First-principles data

formula, system, functional, Bader charge of the Ba atom [e], total Bader charge of the ligands [e], outward displacement of the Ba atom [Å], length of the Ba atom's shortest bond to the surface [Å], number of the Ba atom's remaining bonds to the surface
BaF2(111), "top Ba atom (originally bonded to 7 F) carrying 1 CO, 1.48 nm² cell", r2SCAN+rVV10, 1.71, 0.00, 0.01, 2.64, 7